DFT results

InGaZnO4 (amorphous, low density, 4.75 g/cm³), In atom (bonded to 6 O; to 4 O without the defect; 2.63 Å from the defect) at interstitial H (charge +1; as a hydroxyl; nearest metals Zn at 2.6 Å, In at 2.6 Å, In at 2.7 Å, Ga at 3.3 Å and Ga at 3.6 Å); DFT-r2SCAN (remark: such values missed their lab check, which had only other elements; a learned potential made the glass; includes a lasting rearrangement of the glass); ¹¹⁵In NMR quadrupolar coupling parameter C_Q: -161 MHz; quadrupolar asymmetry: 0.41